DFT results

Ca3CdO4 (space group Cmmm)
functional: r²SCAN
heat of formation: -2.74 eV atom⁻¹

NaGaGeO4 (100) surface (space group No. 82)
functional: r²SCAN
surface energy σ: 1.08 J/m²

Cu2HgSnTeSe3 (space group Cm)
functional: r2SCAN+rVV10
heat of formation: -0.27 eV atom⁻¹

calcium dioxide (space group No. 140)
functional: r²SCAN
cell volume per atom: 11.4 A^3/atom